First-principles data

r2SCAN+rVV10 predicts that the reaction O-H* + Ti(NMe2)4 → O-Ti(NMe2)3* + HNMe2 (first ligand exchange) on (010)-oriented β-Ga2O3 with a hydroxylated surface, 5.8 terminal and 5.8 bridge-bonded OH per nm² (1.37 nm² cell) has a length of the newly formed Ti-O bond in the product of 1.82 angstrom.